First-principles data

At the r²SCAN level, CuNi5B6 (space group Cm) shows a ⟨d⟩ from the Cu site to its 4 NNs of 2.101 Å.

According to HSE, CaYCuS3 (space group C2/m, #12) has a ⟨d⟩ from the Cu site to its 4 NNs of 2.447 Å.

According to rVV10, CuBrCl (space group P21/m) has a ⟨d⟩ from the Cu site to its 4 NNs of 2.378 Å.

At the r²SCAN level, Cu2HgCl2Br2 (space group C2, #5) shows a ⟨d⟩ from the Cu site to its 4 NNs of 2.378 Å.

According to rVV10, CuCdI3 (space group C2/m, #12) has a ⟨d⟩ from the Cu site to its 4 NNs of 2.604 Å.